DFT results

WK₂Br₅Cl (space group I4mm) | GGA-PBEsol (remark: doubtful: it includes the strain energy of another functional's geometry) | mixing energy relative to K₂WCl₆ and K₂WBr₆ in the Fm-3m structure: 2.602 meV per atom